First-principles data

At the hybrid DFT (HSE06) level, a (10-10) slab of Ti2InN MAX phase (7.9 Å thick film) shows a WF of 3.7 eV. According to WC, As replacing P (AsP) (3-fold site) in trigonal WNiP in P31m (site fraction 1/9) has an average DOS within approximately ±0.4 eV of the Fermi level of 0.596 states/eV per atom.